First-principles data

## (43-71) twin grain boundary in WC-structure TaN
GGA-PBEsol results
remark: not checked against measurements; a lower structure may exist
work of separation: 4.12 J/m^2